Simulation summary

DFT (PBEsol) run on Ge1 Pt1 Si1 Ti1 (P21), superlattice with a 2 + 2 repeat finished: volume = 15.6 Å3/atom
PET-OMAD-S (machine-learned potential) run on ordered Al0.5Ga0.5BP2 (P3m1), superlattice with a 1 + 1 repeat finished: volume = 15.6 Å3/atom
r2SCAN meta-GGA run on ordered Zr0.5Ti0.5TaW (Pmna), superlattice with a 2 + 2 repeat finished: volume = 18.0 Å3/atom
r2SCAN meta-GGA run on scandium niobate (Cmmm) finished: volume = 11.9 Å3/atom
DFT (PBE) run on Al1 As1 Hf2 Te2 (P-4m2) finished: volume = 23.4 Å3/atom
PBE+D3(BJ) run on Mo1 Re1 S2 Se2 (Cm) finished: volume = 18.1 Å3/atom
PET-MAD-S 1.6 (machine-learned potential) run on ordered In0.25Ga0.25Al0.5P (P-4m2), superlattice with a 2 + 2 repeat finished: volume = 21.7 Å3/atom
SevenNet-l3i5+D3(BJ) (machine-learned potential) run on ordered Cd0.5Zn0.5Se0.5S0.5 (R3m) finished: volume = 23.8 Å3/atom